Simulation summary

Formula, Space group, Case, Theory, Remark, Result
CoNb₄S₈(10-10), No. 194, "terminated by 2 Nb, with 4 S beneath", DFT-r2SCAN, -, moment within spheres of topmost atoms (Co) 1.93 μB
C2H10F10N2Np2, C2/c, "(10-1) surface, ending in F (out of H2F) over F, 2 H (out of H2F) and F", r²SCAN+rVV10, -, moment within spheres of topmost atoms (Np) 2.49 μB
Heusler Ru₂MnGa(111), No. 225, "terminated by a half-occupied layer of Ga, with Ru beneath", DFT-r2SCAN, -, moment within spheres of topmost atoms (Mn) 3.37 μB
K₂V₃O₈ fresnoite(100), -, "O-terminated, with K beneath", r²SCAN+U, -, moment within spheres of topmost atoms (V) 0.01 μB
Nb2FeB2, P4/mbm, "(100) surface, ending in half a plane of Fe over B", DFT-r2SCAN, -, moment within spheres of topmost atoms (Fe) 2.82 μB
La3FeGaS7, P63, "(10-10) surface, ending in half a plane of Fe over 2 S", DFT-r2SCAN, -, moment within spheres of topmost atoms (Fe) 3.09 μB
thulium orthoferrite(121), No. 62, "O-terminated, with 2 O, O and O beneath", r²SCAN+U, 4f moments left out, moment within spheres of topmost atoms (Fe) 3.75 μB
Fe2TiO5, C2/c, "(11-2) surface, ending in O over O", r²SCAN+U, -, moment within spheres of topmost atoms (Fe) 3.73 μB
CrCl2, Pnnm, "(010) surface, ending in Cl over Cr", r²SCAN+U, -, moment within spheres of topmost atoms (Cr) 3.42 μB
Sr₂Mn₂SnO₈(31-1), No. 12, "terminated by 2 O, with Mn beneath", r²SCAN+U, -, moment within spheres of topmost atoms (Mn) 2.50 μB
EuCo₂As₂(001), No. 139, "terminated by a half-occupied layer of Eu, with As beneath", DFT-r2SCAN, -, moment within spheres of topmost atoms (Eu) 6.85 μB; moment within spheres of topmost atoms (Co) 0.92 μB
CrFeCoGe(010), No. 44, "CrFeCoGe-terminated, with CrFeCoGe beneath", DFT-r2SCAN, -, moment within spheres of topmost atoms (Cr) 3.10 μB; moment within spheres of topmost atoms (Fe) 2.66 μB; moment within spheres of topmost atoms (Co) 1.41 μB
α-CoV2O6, C2/m, "(010) surface, ending in half a plane of CoV2O6 over CoV2O6", r²SCAN+U, -, moment within spheres of topmost atoms (Co) 2.53 μB
MnPd4, I4/m, "(101) surface, ending in half a plane of Mn over Pd", DFT-r2SCAN, -, moment within spheres of topmost atoms (Mn) 4.27 μB
cubic double perovskite strontium ferromolybdate(111), -, "terminated by a half-occupied layer of Fe, with SrO₃ beneath", DFT-r2SCAN, -, moment within spheres of topmost atoms (Fe) 2.98 μB
TlYbS₂(0001), No. 166, "terminated by a half-occupied layer of Tl, with S beneath", DFT-r2SCAN, -, moment within spheres of topmost atoms (Yb) 0.70 μB